DFT results

ZrTaN2 (space group P-6m2) / revPBE (remark: doubtful: it includes the strain energy of another functional's geometry) / enthalpy of formation: -1.09 eV per atom
Al2NP (space group P-6m2) / MACE-MPA-0 (machine-learned potential) (remark: doubtful: it includes the strain energy of another functional's geometry) / enthalpy of formation: -0.10 eV per atom
Sr2PbSnO6 (space group I4/m) / LDA / enthalpy of formation: -2.41 eV per atom
WC2SiO8 (space group Pm) / GGA-PBEsol / enthalpy of formation: -1.23 eV per atom